First-principles data

OFR2 run on ZrSnTe4 in Imma finished: DOS near EF (about ±0.4 eV) = 0.512 states/eV per atom
DFT-HSE06 run on La6Ge2AsTe3 in P-1, neutral La vacancy (V(La)) (next to 1 As, 2 Ge and 3 Te), 36-atom cell finished: DOS near EF (about ±0.4 eV) = 0.197 states/eV per atom